{"formula": "orthorhombic Mo₂Ta₂CN", "sg": "Imm2", "xc": "PET-OMat-S (machine-learned potential)", "remark": "without LO-TO splitting", "top zone-centre optical mode [cm⁻¹]": 640}